## Al₃Ru₂ in #139, random substitution of aluminum by ruthenium, 12.0 per 100 lattice sites, or 20% of the Al sites, begun with parallel moments
r2SCAN on PBEsol geometries results
remark: some moments ended antiparallel, which may not be the lowest order; a cell changed shape, which a film might not allow; this functional tends to overestimate metals' moments
mean absolute value of the on-site magnetic moments mi: 0.07 μ_B
maximum absolute atomic magnetic moment: 1.57 μ_B

## TiSi in Pnma, randomly placed Si vacancies, 3.1 per 100 lattice sites, or 6% of the Si sites, begun with parallel moments
LDA on PBEsol geometries results
remark: relaxed without spin
mean absolute value of the on-site magnetic moments mi: 0.00 μ_B
maximum absolute atomic magnetic moment: 0.00 μ_B